Simulation summary

Task: estimate the r2SCAN+rVV10 result for CaHfP in P4/nmm, no. 129.
Answer: volume 21 Å³/atom

Task: estimate the vdW-DF-cx result for In₇Sb₂ in P3̄1m, no. 162.
Answer: formation energy 0.0 eV/atom

Q: What does HSE12s give for Li4AgCl5 in R3m (-1% uniaxial strain along [1-100])?
A: The computed smallest direct gap is 4.396 eV.

Task: estimate the r²SCAN result for Co₂Cu₅Ni in P2/m, no. 10.
Answer: magnetic moment 0.5 μB/atom

Q: What does LDA give for KNaPH in P3m1, no. 156?
A: The volume is 21 Å³/atom.

Q: What does GGA-PBEsol give for TiBC in P63/mmc?
A: The resistivity times mean free path, ρλ (in the basal plane) is 6.313 10⁻¹⁶ Ω m², the resistivity times mean free path, ρλ (along c) is 4.944 10⁻¹⁶ Ω m², the Poisson's ratio (Hill average) is 0.225, the longitudinal speed of sound in a polycrystal is 10.37 km/s, the transverse speed of sound in a polycrystal is 6.173 km/s and the elastic Debye temperature is 1021 K.

Q: What does rVV10 give for AcHgO₆I in P312, no. 149?
A: The computed smallest direct gap is 1.211 eV.

Q: What does GGA-PBEsol give for TaCuAl in P4/nmm, no. 129?
A: The density of states within about 0.2 eV of the Fermi level is 0.520 states/eV per atom, the shear modulus (Hill average) is 43.26 GPa, the Young's modulus (Hill average) is 118.0 GPa, the elastic constant C11 is 164.4 GPa, the elastic constant C12 is 136.6 GPa and the elastic constant C13 is 114.7 GPa.

Task: estimate the r²SCAN result for Cs3LuBrCl5 in P1.
Answer: computed smallest direct gap 5.440 eV

Task: estimate the HSE result for SrCd₄ in I4/mmm, no. 139 (cell parameters taken from SrIn₄).
Answer: density of states within about 0.2 eV of the Fermi level 0.508 states/eV per atom

Q: What does GGA-PBEsol give for BaRh₂GaP in Fmm2, no. 42?
A: The volume is 20 Å³/atom.

Task: estimate the LDA result for ZrCo₃B in Pm3̄m, no. 221 (remark: without LO-TO splitting).
Answer: highest zone-center phonon 718 cm-1